First-principles data

| Compound | Space group | Theory | ε_∞ (r2SCAN) | lab value |
|---|---|---|---|---|
| HfH2Te | R-3m | r²SCAN | 15.47 | - |
| tetragonal ordered Sr0.5Ca0.5O2 | P4/mmm, No. 123 | r²SCAN | 3.16 | - |
| K2NiF4-type Ca2SiO4 | I4/mmm | r²SCAN | 3.50 | - |
| triclinic Nb2O2(Se2O5)(SeO3)2 | P1, No. 1 | r²SCAN | 4.41 | - |
| pyrophyllite dehydroxylate (Al2Si4O11) | - | r²SCAN | 2.37 | - |
| triclinic BiTiNbO6 | P1, No. 1 | r²SCAN | 5.51 | - |
| Zr3WN6 | Ia-3 | r²SCAN | 11.03 | - |
| hexagonal Al4SiC4 | P63mc, No. 186 | r²SCAN | 7.12 | - |
| tetragonal LaCuOTe | P4/nmm, No. 129 | r²SCAN | 8.01 | - |
| ZnO | - | r²SCAN | 4.37 | electronic permittivity = 3.75 (wurtzite) |
| cubic Si3As4 | P-43m, No. 215 | r²SCAN | 13.40 | - |
| chalcopyrite ZnSiAs2 | - | r²SCAN | 10.98 | electronic permittivity = 10.475 (along c) |
| trigonal MgGeTeO6 | P-31c, No. 163 | r²SCAN | 3.46 | - |